Computed values

According to GGA-PBEsol, a neutral Si interstitial in Mg15Si [P-6m2] (48-atom cell, Si-rich) has a defect formation enthalpy ΔH_f of 0.49 eV.
At the TPSS level, PtGeTe [Pca21] (remark: doubtful: it includes the strain energy of another functional's geometry) shows an E_form of -0.43 eV atom⁻¹.